First-principles data

transition-state theory on r²SCAN+rVV10 (no better than guessing on published processes) run on bare C54-TiSi2(001) vs. a-SiO2 (4.1 OH/nm²), initial uptake of Hf(NO3)4 with no inhibitor, precursor at 10 Pa (remark: this method missed its lab check on sticking probabilities; first steps on ideal surfaces, not a film's selectivity; one patch of a glass that a learned potential made; the slab has a lower form; this approach missed its lab check on selectivity; uptake on TiSi2(001) may be too high) finished: log10(rate on TiSi2(001) / rate on SiO2) at 250 °C = 2.6, log10(rate on TiSi2(001) / rate on SiO2) at 350 °C = 3.2